ordered In$_{0.75}$Ga$_{0.25}$Se (#156), uniaxial [1$\bar{1}$00] strain of +1.5% by HSE06@PBE → calculated smallest direct gap 0.837 eV